Simulation summary

compound	space group	functional	formation enthalpy [eV atom⁻¹]
RbYZnS$_3$	#63	r²SCAN+rVV10	-1.77
Ce$_2$InO$_2$	#139	r²SCAN+rVV10	-2.62
KLiTe2	I-4m2	r²SCAN+rVV10	-0.87
Sn$_3$S$_4$	#166	r²SCAN+rVV10	-0.43